DFT results

Task: estimate the SevenNet-0 (machine-learned potential) result for B2AsSb (P3m1).
Answer: lowest optical phonon frequency at Γ (imaginary shown as negative) 104.4 cm-1

Q: What does HSE06 give for a sheet of BiSbSe3 (remark: doubtful)?
A: The electron affinity (EA) is 5.02 eV.

Q: What does PBE+D3(BJ) give for TaWMo2S8 (Pmm2, #25)?
A: The a-axis lattice constant is 3.191 angstrom, the unit-cell parameter b is 11.97 angstrom, the cell length c is 5.534 angstrom, the ρ_calc is 6.387 g/cm³, the average nearest-neighbour interatomic distance is 2.411 angstrom and the shortest S–X distance (X in the first shell) is 2.407 angstrom.

Task: estimate the WC result for LaLuAl2O6 (I-42m, #121).
Answer: average electron effective mass 0.75 mₑ